With transition-state theory on r²SCAN+rVV10, we obtain for the reaction MoO2Cl2 → MoO2Cl* + Cl* at a full inhibitor layer of butanethiol (bound by BuSH + F* → C4H9S* + HF; 4.2 per nm²) on amorphous HfO2 bearing 6.7 fluorine atoms per square nanometer (cell footprint 1.19 nm², gas pressure set to 10 Pa) (remark: not checked against measurements; from a constrained structure, not a true saddle; one patch of a glass that a learned potential made; other bonds change too; the product can fall back, so it assumes a further step that takes 1 s; the slab has a lower form; with estimated vibrations) a lg(r_net / s⁻¹) per site, competing pathways excluded, T = 250 °C of -11.4, a lg(r_net / s⁻¹) per site, competing pathways excluded, T = 400 °C of -11.8 and a lg(r_net / s⁻¹) per site, competing pathways excluded, T = 550 °C of -12.0.